First-principles data

## Ca2ScWO6 (C2/m)
r2SCAN results
mean distance from Ca to its 5 nearest neighbours: 2.415 Å

## Ca3In2As4 (C2/m)
HSE06 results
mean distance from Ca to its 5 nearest neighbours: 3.019 Å

## tricalcium tungstate (C2/m)
HSE06 results
mean distance from Ca to its 5 nearest neighbours: 2.348 Å

## Ca2PbWO6 (C2/m)
HSE06 results
mean distance from Ca to its 5 nearest neighbours: 2.357 Å
mean distance from Pb to its 5 nearest neighbours: 2.486 Å